Calculated properties

With PBE+D3(BJ), we obtain for AlBP2 (P-6m2, #187) (remark: doubtful) a lattice constant c of 6.850 Å. With GGA-PBEsol, we obtain for MnTe (P63/mmc, #194) (biaxially strained by +2% in the (11-20) plane) (remark: doubtful) a lattice constant c of 6.313 Å and a longest distance from Mn to its first shell of neighbours of 3.157 Å. Measurements on unstrained MnTe (NiAs type, P63/mmc) find a = 4.132, c = 6.712 Å. With PBE+D3(BJ), we obtain for skippenite (Bi2Se2Te) (R-3m, #166) (+0.8% strain applied along the [11-20] axis) (remark: doubtful) a lattice constant c of 28.78 Å. Measurements on unstrained Bi2Se2Te (skippenite, R-3m) find a = 4.183, c = 29.12 Å. Calculations on ScIn2GaO6 (R3, #146) (biaxially strained by +3% in the (10-10) plane) with GGA-PBEsol yield a lattice constant c of 14.60 Å, a density of 6.049 g/cm³, a mean distance to the nearest neighbour of 2.053 Å, a shortest distance from Ga to its first shell of neighbours of 1.969 Å, a longest distance from Ga to its first shell of neighbours of 2.149 Å and a strain normal to the (10-10) plane of -2.585 %. Calculations on TiTaMo6 (P4/mmm, #123) (+3% strain applied along the [100] axis) with GGA-PBE yield a lattice constant c of 6.327 Å, a density of 10.30 g/cm³, a mean distance to the nearest neighbour of 2.718 Å, a shortest distance from Ti to its first shell of neighbours of 2.713 Å, a longest distance from Ti to its first shell of neighbours of 2.798 Å and a mean transverse strain of -0.952 %. With r²SCAN, we obtain for MgZnO2 (P3m1, #156) (biaxially strained by -3% in the (10-10) plane) a lattice constant c of 14.21 Å, a density of 5.528 g/cm³, a mean distance to the nearest neighbour of 2.062 Å, a shortest distance from Zn to its first shell of neighbours of 2.079 Å, a longest distance from Zn to its first shell of neighbours of 2.173 Å and a strain normal to the (10-10) plane of 2.161 %. Calculations on Mg6Zn2CN (P4/mmm, #123) (biaxially strained by -0.8% in the (100) plane) with GGA-PBE yield a lattice constant c of 8.641 Å, a density of 3.080 g/cm³, a mean distance to the nearest neighbour of 2.327 Å, a shortest distance from N to its first shell of neighbours of 2.131 Å, a longest distance from N to its first shell of neighbours of 2.188 Å and a strain normal to the (100) plane of 0.587 %. Calculations on GeTiO4 (P63, #173) with GGA-PBEsol yield a lattice constant c of 9.439 Å and a density of 2.381 g/cm³. With GGA-PBEsol, we obtain for Na5Cl4Br (R-3m, #166) (biaxially strained by +1.2% in the (11-20) plane) a lattice constant c of 49.76 Å, a density of 2.408 g/cm³, a mean distance to the nearest neighbour of 2.833 Å, a shortest distance from Br to its first shell of neighbours of 2.929 Å, a longest distance from Br to its first shell of neighbours of 2.950 Å and a strain normal to the (11-20) plane of -0.847 %. With GGA-PBEsol, we obtain for HgBa2CoO4 (P4/mmm, #123) (+0.75% strain applied along the [100] axis) a lattice constant c of 9.897 Å, a density of 7.093 g/cm³, a mean distance to the nearest neighbour of 2.147 Å, a shortest distance from Co to its first shell of neighbours of 1.872 Å, a longest distance from Co to its first shell of neighbours of 1.890 Å and a mean transverse strain of -0.204 %. Calculations on RuFe2Pd (P4/mmm, #123) (biaxially strained by +0.75% in the (100) plane) with GGA-PBEsol (remark: not the ground state) yield a lattice constant c of 5.928 Å, a density of 10.17 g/cm³, a mean distance to the nearest neighbour of 2.546 Å, a shortest distance from Fe to its first shell of neighbours of 2.523 Å, a longest distance from Fe to its first shell of neighbours of 3.120 Å and a strain normal to the (100) plane of -1.287 %. Calculations on MgAl (R-3m, #166) (-1% strain applied along the [1-100] axis) with GGA-PBEsol yield a lattice constant c of 14.43 Å, a density of 2.234 g/cm³, a mean distance to the nearest neighbour of 2.966 Å, a shortest distance from Mg to its first shell of neighbours of 2.966 Å, a longest distance from Mg to its first shell of neighbours of 3.046 Å and a mean transverse strain of 0.273 %. With GGA-PBEsol, we obtain for MnFePt6 (P4/mmm) (+1.6% biaxial strain in the (100) plane) a lattice constant c of 7.859 Å, a density of 18.18 g/cm³, a mean distance to the nearest neighbour of 2.718 Å, a shortest distance from Pt to its first shell of neighbours of 2.711 Å, a longest distance from Pt to its first shell of neighbours of 2.797 Å and a strain normal to the (100) plane of -1.844 %. With GGA-PBEsol, we obtain for Cu2CdSnO4 (P-3m1, #164) (biaxially strained by -0.5% in the (10-10) plane) a lattice constant c of 11.43 Å, a density of 6.080 g/cm³, a mean distance to the nearest neighbour of 1.895 Å, a shortest distance from Cd to its first shell of neighbours of 2.262 Å, a longest distance from Cd to its first shell of neighbours of 2.271 Å and a strain normal to the (10-10) plane of 0.607 %. Calculations on InGa5N6 (P31m, #157) (biaxially strained by +2% in the (10-10) plane) with GGA-PBEsol yield a lattice constant c of 5.370 Å, a density of 6.159 g/cm³, a mean distance to the nearest neighbour of 1.974 Å, a shortest distance from Ga to its first shell of neighbours of 1.935 Å, a longest distance from Ga to its first shell of neighbours of 1.998 Å and a strain normal to the (10-10) plane of -1.246 %. With GGA-PBE, we obtain for InGa2AlO6 (R3, #146) (-4.5% strain applied along the [1-100] axis) a lattice constant c of 13.98 Å, a density of 6.060 g/cm³, a mean distance to the nearest neighbour of 1.927 Å, a shortest distance from Al to its first shell of neighbours of 1.884 Å, a longest distance from Al to its first shell of neighbours of 1.980 Å and a mean transverse strain of 1.500 %. Calculations on Fe2CoNi (P4/mmm, #123) (biaxially strained by +0.5% in the (100) plane) with GGA-PBEsol yield a lattice constant c of 5.333 Å, a density of 8.679 g/cm³, a mean distance to the nearest neighbour of 2.426 Å, a shortest distance from Co to its first shell of neighbours of 2.424 Å, a longest distance from Co to its first shell of neighbours of 2.889 Å and a strain normal to the (100) plane of -0.962 %. Calculations on ScZnInO4 (R3m, #160) (biaxially strained by +2.25% in the (11-20) plane) with r²SCAN yield a lattice constant c of 27.04 Å, a density of 5.278 g/cm³, a mean distance to the nearest neighbour of 2.048 Å, a shortest distance from Sc to its first shell of neighbours of 1.969 Å, a longest distance from Sc to its first shell of neighbours of 2.167 Å and a strain normal to the (11-20) plane of -2.097 %. Calculations on ilmenite-type ZnSiO3 (+1.5% strain applied along the [1-100] axis) with GGA-PBE yield a lattice constant c of 13.97 Å, a density of 5.005 g/cm³, a mean distance to the nearest neighbour of 1.832 Å, a shortest distance from Zn to its first shell of neighbours of 1.980 Å, a longest distance from Zn to its first shell of neighbours of 2.003 Å and a mean transverse strain of -0.392 %. Measurements on unstrained ZnSiO3 (ilmenite, R-3) find a = 4.746, c = 13.757 Å and a density of 5.253 g/cm³ (X-ray density, powder X-ray diffraction). Calculations on ScHfCu2 (P4/mmm, #123) (-0.5% strain applied along the [100] axis) with GGA-PBEsol yield a lattice constant c of 6.464 Å, a density of 8.834 g/cm³, a mean distance to the nearest neighbour of 2.760 Å, a shortest distance from Cu to its first shell of neighbours of 2.742 Å, a longest distance from Cu to its first shell of neighbours of 3.351 Å and a mean transverse strain of 0.213 %. With GGA-PBE, we obtain for Ta2NbN3 (P-6, #174) (biaxially strained by -0.75% in the (10-10) plane) a lattice constant c of 2.900 Å, a density of 12.01 g/cm³, a mean distance to the nearest neighbour of 2.084 Å, a shortest distance from N to its first shell of neighbours of 2.039 Å, a longest distance from N to its first shell of neighbours of 2.182 Å and a strain normal to the (10-10) plane of 0.544 %. Calculations on Co2AlPb2 (P-3m1) (+2% biaxial strain in the (0001) plane) with LDA (remark: doubtful) yield a lattice constant c of 6.356 Å. Calculations on NaLiNb2O6 (R3, #146) (biaxially strained by -1% in the (11-20) plane) with GGA-PBEsol yield a lattice constant c of 13.67 Å, a density of 4.614 g/cm³, a mean distance to the nearest neighbour of 1.953 Å, a shortest distance from Nb to its first shell of neighbours of 1.876 Å, a longest distance from Nb to its first shell of neighbours of 2.125 Å and a strain normal to the (11-20) plane of 0.663 %. With r²SCAN, we obtain for KBiZr2O6 (I-42m, #121) (remark: doubtful) a lattice constant c of 8.394 Å. With GGA-PBE, we obtain for K4CrPtF12 (R-3m, #166) (remark: doubtful) a lattice constant c of 29.32 Å. Calculations on ZrTi2N3 (I4/mmm) (-3% uniaxial strain along [100]) with GGA-PBEsol yield a lattice constant c of 13.05 Å, a density of 6.268 g/cm³, a mean distance to the nearest neighbour of 2.082 Å, a shortest distance from Zr to its first shell of neighbours of 2.157 Å, a longest distance from Zr to its first shell of neighbours of 2.218 Å and a mean transverse strain of 0.770 %. With GGA-PBE, we obtain for MnFe2 (P-3m1, #164) (biaxially strained by +0.75% in the (10-10) plane) a lattice constant c of 2.449 Å, a density of 8.091 g/cm³, a mean distance to the nearest neighbour of 2.448 Å, a shortest distance from Mn to its first shell of neighbours of 2.449 Å, a longest distance from Mn to its first shell of neighbours of 2.464 Å and a strain normal to the (10-10) plane of -0.589 %. Calculations on Hf3Si3N8 (R3, #146) (+1% strain applied along the [1-100] axis) with GGA-PBEsol yield a lattice constant c of 6.659 Å, a density of 7.535 g/cm³, a mean distance to the nearest neighbour of 1.803 Å, a shortest distance from Hf to its first shell of neighbours of 1.961 Å, a longest distance from Hf to its first shell of neighbours of 2.199 Å and a mean transverse strain of -0.270 %. Calculations on γ-TiCu (P4/nmm, #129) (biaxially strained by +0.5% in the (100) plane) with GGA-PBEsol yield a lattice constant c of 5.872 Å, a density of 6.643 g/cm³, a mean distance to the nearest neighbour of 2.571 Å, a shortest distance from Ti to its first shell of neighbours of 2.612 Å, a longest distance from Ti to its first shell of neighbours of 3.142 Å and a strain normal to the (100) plane of -0.620 %. As measured, unstrained TiCu (B11, P4/nmm) has a = 3.12, c = 5.92 Å. As measured, unstrained TiCu (amorphous) has a density of 6.25 g/cm³. With GGA-PBE, we obtain for In4Sn (C2/m, #12) (biaxially strained by -1.5% in the (001) plane) (remark: doubtful) a lattice constant c of 13.89 Å, a longest distance from In to its first shell of neighbours of 3.605 Å and a strain normal to the (001) plane of 1.504 %. Calculations on Ba3Ti2SnO9 (P4/mmm, #123) (biaxially strained by +0.8% in the (100) plane) with GGA-PBE yield a lattice constant c of 12.29 Å, a density of 6.234 g/cm³, a mean distance to the nearest neighbour of 2.185 Å, a shortest distance from Ba to its first shell of neighbours of 2.848 Å, a longest distance from Ba to its first shell of neighbours of 2.970 Å and a strain normal to the (100) plane of -0.541 %. Calculations on w-BN (P63mc, #186) (biaxially strained by -3% in the (10-10) plane) with GGA-PBEsol yield a lattice constant c of 4.079 Å, a density of 3.695 g/cm³, a mean distance to the nearest neighbour of 1.530 Å, a shortest distance from N to its first shell of neighbours of 1.530 Å, a longest distance from N to its first shell of neighbours of 1.555 Å and a strain normal to the (10-10) plane of 0.690 %. In experiments on unstrained BN (wurtzite (B4), P63mc), a = 2.55, c = 4.215 Å (X-ray powder diffraction). In experiments on unstrained BN (wurtzite, P63mc), the density is 3.48 g/cm³ (300 K).